DFT results

Task: estimate the HSE06 on r²SCAN+rVV10 geometries result for ZrO2, tetragonal, S.G. P42/nmc (epitaxially strained to the (101) plane of the polar phase at -3% biaxial strain, in its own lowest-energy orientation) (remark: not checked against measurements).
Answer: offset of the highest occupied level from that of the polar Pca2_1 film, aligned at the anions -0.05 eV and conduction band minimum relative to that of the polar Pca21 film (aligned at the anions) 0.17 eV

Task: estimate the r²SCAN+rVV10 on rev-vdW-DF2 geometries result for an ordered monolayer of the aminosilane C11H19NSi (O-H* + R-SiMe2(NMe2) → O-SiMe2R* + HNMe2, R = benzyl) on SiO2(0001) (α-quartz, 9.7 geminal SiOH/nm²) (remark: this kind of calculation missed its lab check).
Answer: optimal packing density among 1.95, 2.44 and 3.25 (lowest energy per molecule) 2.44 molecules/nm²

Task: estimate the RPBE ΔSCF on r²SCAN+rVV10 geometries result for a Cl atom (in Cl3Mo; bonded to Mo, and to Ti of the surface; one of 2 alike) of reacted MoCl5 (split into Cl3Mo (on Si and Ti) and 2 × Cl (on Ti)) on bare C54-TiSi2(001) (coverage 0.64 per nm²) (remark: not checked against measurements; the thin slab distorts; the surface is metastable, as it has a lower form; may be in another magnetic state; other products may be lower).
Answer: Cl 2p3/2 binding energy shift relative to Cl bonded to H in gas-phase HCl (work function of the adsorbate-free surface added) -5.00 eV

Q: What does PBEsol ΔSCF on r²SCAN+rVV10 geometries give for a C atom (in CH3Ga; bonded to 3 H and Ga) of the adsorbed product of the step O-H* + O-GaMe2* → (O)2GaMe* + CH4 (earlier: GaMe3 binds at O-H and loses Me as CH4) on hydroxylated α-Al2O3(0001) surface with 15.3 bridging OH groups per nm² (surface coverage 0.73 nm⁻²) (remark: not checked against measurements; the product may have lower forms)?
A: The C 1s core-level shift relative to C bonded to 3 H and Ga in gas-phase GaMe3 is -1.12 eV.